tetragonal CuHfZr [I4mm, tetragonal] by PET-MAD-S 1.6 (machine-learned potential) → average volume per atom 19 A^3/atom
LiZnSb [F-43m] by DFT (PBEsol) → average volume per atom 21 A^3/atom